{"formula": "Cd2SeS", "sg": "P3m1", "xc": "PBEsol", "mean atomic volume [Å³ per atom]": 26}
{"formula": "Ge₂Si₃", "sg": "P6₃/mmc", "xc": "PET-OMat-S (machine-learned potential)", "mean atomic volume [Å³ per atom]": 19}
{"formula": "YOsGe3", "sg": "I4mm", "xc": "PET-MAD-S 1.6 (machine-learned potential)", "mean atomic volume [Å³ per atom]": 19}
{"formula": "Hg₂SiGePAs₃", "sg": "P1", "xc": "HSE06", "mean atomic volume [Å³ per atom]": 24}